Computed values

In0.8125Al0.1875As0.5P0.5/InxGa1−xP (x = 0.8125) heterostructure grown on In0.8125Ga0.1875P(110); HSE06 + spin-orbit coupling; CBM of In0.8125Ga0.1875P relative to In0.8125Al0.1875As0.5P0.5: -0.018 eV; VBM of In0.8125Al0.1875As0.5P0.5 relative to In0.8125Ga0.1875P: 0.257 eV; theoretical band gap E_g of In0.8125Al0.1875As0.5P0.5: 1.285 eV; theoretical band gap E_g of In0.8125Ga0.1875P: 1.524 eV
Al0.4375Ga0.5625N/In0.0625Al0.9375N on AlN(0001); HSE06 + spin-orbit coupling; CBM of In0.0625Al0.9375N relative to Al0.4375Ga0.5625N: 0.431 eV; theoretical band gap E_g of Al0.4375Ga0.5625N: 4.265 eV; theoretical band gap E_g of In0.0625Al0.9375N: 4.974 eV
Hg0.5Mg0.5S0.8125Se0.1875/MgS1−xSex (x = 0.375) heterostructure grown on InP(001); HSE06 + spin-orbit coupling; CBM of MgS0.625Se0.375 relative to Hg0.5Mg0.5S0.8125Se0.1875: 1.447 eV; VBM of Hg0.5Mg0.5S0.8125Se0.1875 relative to MgS0.625Se0.375: 0.518 eV; theoretical band gap E_g of Hg0.5Mg0.5S0.8125Se0.1875: 1.861 eV; theoretical band gap E_g of MgS0.625Se0.375: 3.826 eV
β-In0.25Ga1.75O3/β-Al0.25Ga1.75O3 on β-Al0.25Ga1.75O3(−201); a dielectric-dependent hybrid + spin-orbit coupling; CBM of β-Al0.25Ga1.75O3 relative to β-In0.25Ga1.75O3: 0.245 eV; theoretical band gap E_g of β-In0.25Ga1.75O3: 4.901 eV; theoretical band gap E_g of β-Al0.25Ga1.75O3: 5.306 eV